DFT results

| formula | space group | functional | remark | E_f [eV per atom] |
|---|---|---|---|---|
| Al2SeS | #31 | PBE | - | -0.74 |
| Pb5STe4 | #160 | WC | doubtful: it includes the strain energy of another functional's geometry | -0.15 |
| ZrWGe2Si2 | Amm2 | r2SCAN | - | -0.15 |
| In4C2Ge | #160 | PBE | doubtful: it includes the strain energy of another functional's geometry | 0.80 |